First-principles data

At the r2SCAN+rVV10//rev-vdW-DF2 level, N2O* → N2* + O* on Cp-precovered Rh(111) (1.9 Cp/nm²) (1.57 nm² cell) (remark: the same calculation in rev-vdW-DF2 missed its lab check on clean surfaces' barriers; the slab's lower magnetic state isn't used) shows an ETS − EIS, with the adsorbed reactant as initial state of 0.09 eV, a reverse activation barrier from the separately adsorbed products of 2.62 eV and an Ea,app (from the gas-phase reactant) of -0.85 eV.

At the optB88-vdW//rev-vdW-DF2 level, the reaction Mo(CH2CHCH2)Cp(CO)2* → Mo(cyclo[CCHCHCHCH])(CH2CHCH2)(CO)2* + H* on Mo(321) precovered with 6.6 CO per nm² (1.67 nm² cell) (remark: the same calculation in rev-vdW-DF2 missed its lab check on clean surfaces' barriers; an adsorbate's ring lies on the surface, and has nearly left its metal; the barrier may be far too high, as the path may not begin at the reactant's lowest pose; the barrier may be too low, as DFT didn't follow the whole path) shows an ETS − EIS, with the adsorbed reactant as initial state of 1.51 eV.

According to rev-vdW-DF2, the surface reaction CH3CH(CH3)OH_ads → CH3C(CH3)OH_ads + H_ads on Ru(0001) with 11.8 × 10¹⁴ cm⁻² of preadsorbed F (1.02 nm² cell) (remark: this method missed its lab check on clean surfaces' barriers; the barrier may be too high, as the path starts above the reactants' lowest state; the barrier may be too low, as DFT didn't follow the whole path) has an ETS − EIS, with the adsorbed reactant as initial state of 1.35 eV.